{"formula": "BiSbTe3", "sg": "P2/m", "case": "Li_Bi, ordered alloy", "xc": "HSE06", "distance from the Li atom to its nearest neighbour, Te (charge -2) [Å]": 2.90, "displacement of the Li atom from the lattice site (charge -2) [Å]": 0.04}